Ba2MoO5 [P4mm] / DD-RSH-CAM with spin-orbit coupling / calculated difference between the lowest direct and fundamental band gaps (E_dir − Eg) in DD-RSH-CAM: 0.08 eV